compound, symmetry, method, result
monoclinic Pd2TeSeS2, "Pc, monoclinic", GGA-PBEsol, mean bond length at the Se site for 3-fold coordination 2.394 angstrom; mean bond length at the Te site for 3-fold coordination 2.523 angstrom
triclinic Sb4Se2STe3, "P1, triclinic", PBE+D3(BJ), mean bond length at the Se site for 3-fold coordination 2.820 angstrom
Hf3ZrSeS3Te4, Cm, PBE+D3(BJ), mean bond length at the Se site for 3-fold coordination 2.667 angstrom; mean bond length at the S site for 3-fold coordination 2.542 angstrom
monoclinic GaIn3Se2S2, "Pm, monoclinic", PBE+D3(BJ), mean bond length at the Se site for 3-fold coordination 2.612 angstrom; mean bond length at the S site for 3-fold coordination 2.493 angstrom
monoclinic Cd5PbSe5Te, "Cm, monoclinic", GGA-PBEsol, mean bond length at the Se site for 3-fold coordination 2.663 angstrom